Compound, Space group, Theory, Result
LiMg2AlV4O8, C222, r2SCAN+U, vertical energy spacing from the valence band edge to the next band below 0.26 eV; minimum VB1–VB2 splitting over states near the VBM 0.16 eV; energy separation between the VBM and the opposite-spin valence band edge 0.40 eV
Pb3Al4O9, Cmm2, "a calculation of effective masses (r2SCAN on HSE06's structure, without spin-orbit coupling)", vertical energy spacing from the valence band edge to the next band below 0.24 eV
rock-salt SrO, Fm-3m, "a calculation of effective masses (r2SCAN on HSE06's structure, without spin-orbit coupling)", vertical energy spacing from the valence band edge to the next band below 0.00 eV
Be3Ga4Si3B2N12, Pc, "a calculation of effective masses (r2SCAN on HSE06's structure, without spin-orbit coupling)", vertical energy spacing from the valence band edge to the next band below 0.01 eV